DFT results

La2NiRhSn4 intermetallic [Amm2] | r2SCAN | formation energy from the elements -0.77 eV atom⁻¹
Mg3NbPd4 intermetallic [P4/mmm] | r2SCAN | formation energy from the elements -0.59 eV atom⁻¹
Ca3PbSe4 (calcium lead selenide) [Cmmm] | r²SCAN+rVV10 | formation energy from the elements -1.90 eV atom⁻¹
Mg3In2S6 (magnesium indium sulfide) [P3m1] | r²SCAN+rVV10 | formation energy from the elements -1.18 eV atom⁻¹
cubic barium ruthenate | r2SCAN | formation energy from the elements -2.02 eV atom⁻¹
AuCs4Br2Cl [P2/m] | r²SCAN+rVV10 | formation energy from the elements -1.63 eV atom⁻¹
Rb2K2BeP2 (rubidium potassium beryllium phosphide) [R-3m] | r²SCAN+rVV10 | formation energy from the elements -0.50 eV atom⁻¹
YCu2As2O4Se2 [C2/m] | r2SCAN | formation energy from the elements -1.43 eV atom⁻¹
FeCoAl [P3m1] | r2SCAN | formation energy from the elements -0.29 eV atom⁻¹
NaTl4Br5 [Immm] | r²SCAN+rVV10 | formation energy from the elements -1.08 eV atom⁻¹
TmMnGe (thulium manganese germanide) [Pnma] | r2SCAN | formation energy from the elements -0.71 eV atom⁻¹
NaBaP3O9·3H2O [P-1] | r2SCAN | formation energy from the elements -2.00 eV atom⁻¹
Fr3AmF8 (francium americium fluoride) [I4/mmm] | r2SCAN | formation energy from the elements -3.06 eV atom⁻¹
La2FeGa2Ge4 (lanthanum iron gallium germanide) [I4/mmm] | r2SCAN | formation energy from the elements -0.47 eV atom⁻¹
CsRbKI3 (cesium rubidium potassium iodide) [P2_1/m] | r²SCAN+rVV10 | formation energy from the elements -1.69 eV atom⁻¹
Ba3In2Al2 intermetallic [C2/m] | r2SCAN | formation energy from the elements -0.41 eV atom⁻¹
BaCeCl6 (barium cerium chloride) [C2/m] | r²SCAN+rVV10 | formation energy from the elements -2.51 eV atom⁻¹
Sc2CoSi2 (scandium cobalt silicide) [Pbam] | r2SCAN | formation energy from the elements -0.73 eV atom⁻¹
CuPdBr4 (copper palladium bromide) [C2/m] | r²SCAN+U+rVV10 | formation energy from the elements -0.40 eV atom⁻¹
HfNb3Cr8 [P3m1] | r2SCAN | formation energy from the elements 0.14 eV atom⁻¹
K2SrSnCl6 (potassium strontium tin chloride) [R3] | r²SCAN+rVV10 | formation energy from the elements -2.12 eV atom⁻¹
Au10Al2Bi intermetallic [Fmmm] | r2SCAN | formation energy from the elements -0.10 eV atom⁻¹
Li3AmS3 (lithium americium sulfide) [R-3] | r2SCAN | formation energy from the elements -1.66 eV atom⁻¹
FrBaAs (francium barium arsenide) [Pnma] | r²SCAN+rVV10 | formation energy from the elements -0.99 eV atom⁻¹
SrAgFe2Cl8 (strontium silver iron chloride) [C2/m] | r²SCAN+U+rVV10 | formation energy from the elements -1.39 eV atom⁻¹
C8H10N2O4 [P-1] | r²SCAN+rVV10 | formation energy from the elements -0.42 eV atom⁻¹
Hg3AsSe4Br [P63mc] | r²SCAN+rVV10 | formation energy from the elements -0.30 eV atom⁻¹
HoRuGa3 intermetallic [Pm-3m] | r2SCAN | formation energy from the elements -0.64 eV atom⁻¹
KPbVBr6 [P-31c] | r²SCAN+U+rVV10 | formation energy from the elements -1.22 eV atom⁻¹
TiCs3OF5 [I4mm] | r2SCAN | formation energy from the elements -3.26 eV atom⁻¹
PrZn5 intermetallic [P6/mmm] | r2SCAN | formation energy from the elements -0.35 eV atom⁻¹
NaTl-type CdLi | r2SCAN | formation energy from the elements -0.26 eV atom⁻¹